DFT results

PBE0 run on AlTi₄N₃ MAX phase finished: c33 = 406 GPa, c44 = 175 GPa, c66 = 160 GPa
B3LYP run on Sr₂SnSe₅ [#18], r2SCAN+rVV10 optimized structure finished: calculated E_g (direct) = 2.15 eV
rVV10 run on schreibersite (Fe₃P) finished: ΔH_f = -0.3 eV atom⁻¹ [experiment: formation enthalpy = -39 kcal/mol (298 K)]
revTPSS run on Ca₁₂Al₁₄O₃₃ [#82] finished: ΔH_f = -3.1 eV atom⁻¹ [experiment: Ca12Al14O33 (I-43d): formation enthalpy = -19414 kJ/mol (298 K)]